Simulation summary

[HSE] alpha-quartz SiO2 in P3221, interstitial F, in its lowest form at each charge (remark: the supercell may bias an open shell's anisotropy; not checked against measurements): change in formation energy at a hydrostatic volume change of -1.5% (charge 0) = 82 meV, change in formation energy at a hydrostatic volume change of +1.5% (charge 0) = -77 meV, change in formation energy at -2% biaxial strain in the (001) plane (charge 0) = 232 meV, change in formation energy at +2% biaxial strain in the (001) plane (charge 0) = -196 meV, change in formation energy at -1% strain under uniaxial stress along [100] in the most favourable orientation (charge 0) = 30 meV, change in formation energy at +1% strain under uniaxial stress along [100] in the most favourable orientation (charge 0) = -85 meV